{"compound": "vacant O site near the junction of SiO₂ with the (001) surface of Ge", "system": "2.8 Å into the amorphous SiO2 from interface 2, at a site bonded to 2 Si", "method": "DFT-HSE06", "remark": "one site in one model; one charge is only metastable; not converged with the cell's size; this method missed its lab check", "transition level above valence band of amorphous SiO2 (+2/0) [eV]": 2.64, "transition level below conduction band of amorphous SiO2 (+2/0) [eV]": 4.83}
{"compound": "O vacancy near the amorphous SiO₂/β-Ga₂O₃(2̄01) interface", "system": "2.9 Å into the β-Ga2O3 from interface 1, at a site bonded to 4 Ga", "method": "DFT-HSE06", "remark": "one site in one model; a metastable level; not converged with the cell's size; this method missed its lab check", "transition level above valence band of amorphous SiO2 (-1/-2) [eV]": 4.04, "transition level below conduction band of amorphous SiO2 (-1/-2) [eV]": 3.43}
{"compound": "Ga-site vacancy close to the SiO₂/GaN(11̄00) interface", "system": "6.3 Å into the GaN from interface 1, at a site bonded to 4 N", "method": "DFT-HSE06", "remark": "one site in one model; this method missed its lab check", "transition level above valence band of amorphous SiO2 (-1/-2) [eV]": 2.74, "transition level below conduction band of amorphous SiO2 (-1/-2) [eV]": 4.73, "transition level above valence band of GaN (-2/-3) [eV]": 2.36, "transition level below conduction band of GaN (-2/-3) [eV]": 0.85, "transition level above valence band of amorphous SiO2 (-2/-3) [eV]": 3.25, "transition level below conduction band of amorphous SiO2 (-2/-3) [eV]": 4.22}
{"compound": "Si interstitial defect near the interface between SiO₂ and the underlying Si₃N₄", "system": "2.4 Å into the amorphous Si3N4 from interface 1, bonded to 2 N + 1 O + 1 Si at charge +2, bonded to 2 N + 1 Si at charge -2", "method": "DFT-HSE06", "remark": "one site in one model; a metastable level; includes a wider rearrangement of the stack; the defect moves or rebonds away from this site; its depth differs with its charge; this method missed its lab check", "transition level above valence band of amorphous SiO2 (-1/-2) [eV]": 5.69, "transition level below conduction band of amorphous SiO2 (-1/-2) [eV]": 1.78}